Simulation summary

According to DFT (r2SCAN), Cs2BaPuO6 in Fm-3m, #225 has a splitting of the top two valence bands of 0.00 eV.
At the r²SCAN+rVV10 level, Na3CeY2Se6 in C2/m, #12 shows an electron band mass of 0.80 m_e.
At the DFT (r2SCAN) level, YPS in Pnma shows a shear elastic modulus of 55.8 GPa, a modulus of elasticity of 137 GPa, a Poisson's ratio ν of 0.23, a calculated density of 4.20 g/cc, a bulk modulus −V(∂P/∂V) of 85.4 GPa and a universal anisotropy index (5G_V/GR + KV/KR − 6) of 0.36.
According to DFT (r2SCAN), Y3Pd12Sn in P4/mmm, #123 has a bulk resistivity times mean free path along the axis where the product is largest of 35.5 ×10⁻¹⁶ Ω m².
According to DFT (r2SCAN), RhPdSn4 in P4/mmm, #123 has a L* of 80, a CIELAB red-green coordinate a* of -1, a b* of 1 and a C* value in CIELAB color space of 2.
At the DFT (r2SCAN) level, ScPd2Al in P4/mmm, #123 shows a nearest-neighbour Pd–Al distance of 2.67 Å and a nearest-neighbour Sc–Pd distance of 2.84 Å.
According to DFT (r2SCAN), Cs5Au2 in C2/c has a volume per atom of 59.8 Å3/atom.
At the r²SCAN shifted to the HSE06 gap level, VO2F (vanadium dioxide fluoride) in P1, #1 shows a n(0) of 2.17, an ε∞ of 4.72, a n at 589 nm of 2.29, a long-wavelength birefringence of 0.401, a birefringence value (Δn) at λ = 589 nm of 0.471 and an Abbe number of 13.